First-principles data

* Zr₂TiNb₂N₅ (space group #107), (110) surface plane, 4.4 Å film: SevenNet-0 (machine-learned potential) specific surface energy 1.08 J/m^2
* BaSrZnP2 (space group Cmc21), (100) surface, 6.4 Å film: DFT (r2SCAN) specific surface energy 0.79 J/m^2
* Ta₃W₂Mo₂ (space group #2), (010) surface plane, 17.9 Å film: EAM (force field) (remark: doubtful: a label or description may not fit the structure that was computed) specific surface energy 2.68 J/m^2
* BaIr2As2 (space group I4/mmm), (101) surface, 15.4 Å film: PET-MAD-S 1.6 (machine-learned potential) specific surface energy 0.89 J/m^2
* Mg₂Pt (space group #140), (101) surface plane, 10.5 Å film: DFT (r2SCAN) specific surface energy 1.23 J/m^2
* NbNi₃ (space group #194), (10-10) surface plane, 8.8 Å film: DFT (PBEsol) specific surface energy 2.53 J/m^2
* ZnTiO3 (space group Cmc21), (110) surface, 11.8 Å film: hybrid DFT (HSE06) specific surface energy 0.98 J/m^2
* WPt₂ (space group #63), (001) surface plane, 11.3 Å film: EAM (force field) specific surface energy 2.05 J/m^2